DFT results

Within ωB97M-V/SMD//B3LYP-D4, the second transition state in the aqueous cleavage of the Ge-Ge bond of Ge(OH)3-GeH3 (a cluster model of germanium) by F⁻ with NH4⁺ (3 further explicit waters, etchant at 1 mol/L, its parts already together, associative path; at this point: Ge-Ge breaks) is found to have a Wiberg bond order between the central Ge and the leaving Ge of 0.07, a q$_{IAO}$(central Ge) of 1.81 e and a partial charge on the leaving germanium from intrinsic atomic orbital analysis of -0.38 e.
the first transition state in the aqueous oxidation of the Ge-Ge bond of GeH(GeH3)(OH)-GeH3 (a cluster model of germanium) by peracetic acid with HF (3 further explicit waters, etchant at 1 mol/L, its parts already together, multistep oxidation; at this point: Ge-O forms and H transfer) was studied in ωB97M-V/SMD//B3LYP-D4 (remark: the vibrations don't confirm a saddle), where its Wiberg bond order between the central Ge and the leaving Ge equals 0.97, its q$_{IAO}$(central Ge) equals 0.52 e and its partial charge on the leaving germanium from intrinsic atomic orbital analysis equals 0.29 e.
the second transition state in the aqueous cleavage of the Ge-Ge bond of Ge(OH)$_3$-GeH$_3$ (a cluster model of germanium) by NH$_2$O⁻ (3 further explicit waters, etchant at 1 mol/L, associative path; at this point: Ge-Ge breaks) was studied in ωB97M-V/SMD//B3LYP-D4, where its Wiberg bond order between the central Ge and the leaving Ge equals 0.16, its q$_{IAO}$(central Ge) equals 1.71 e and its partial charge on the leaving germanium from intrinsic atomic orbital analysis equals -0.36 e.
Within ωB97M-V/SMD//B3LYP-D4, the second transition state in the aqueous cleavage of the Ge-Ge bond of Ge(GeH$_3$)(OH)F-GeH$_3$ (a cluster model of germanium) by OH⁻ (3 further explicit waters, etchant at 1 mol/L, associative path; at this point: Ge-Ge breaks) is found to have a Wiberg bond order between the central Ge and the leaving Ge of 0.11, a q$_{IAO}$(central Ge) of 1.36 e and a partial charge on the leaving germanium from intrinsic atomic orbital analysis of -0.38 e.
the first transition state in the aqueous oxidation of the Ge-Ge bond of GeH(OH)2-GeH3 (a cluster model of germanium) by H2O2 with HF (3 further explicit waters, etchant at 1 mol/L, its parts already together, multistep oxidation; at this point: Ge-O forms and H transfer) was studied in ωB97M-V/SMD//B3LYP-D4, where its Wiberg bond order between the central Ge and the leaving Ge equals 0.94, its q$_{IAO}$(central Ge) equals 1.00 e, its partial charge on the leaving germanium from intrinsic atomic orbital analysis equals 0.34 e and its forming-bond Ge–O Wiberg index equals 0.17.